Task: estimate the r2SCAN result for Ti2FeRu5B2 [P4/mbm].
Answer: density 9.14 g/cc, energy relative to competing phases -22 meV per atom, E_coh 6.33 eV atom⁻¹ and density of states at the Fermi energy 0.48 per eV per atom

Task: estimate the vdW-DF3-opt2 result for monoclinic GeSbAsTe [No. 6].
Answer: net magnetization 0.00 μB per atom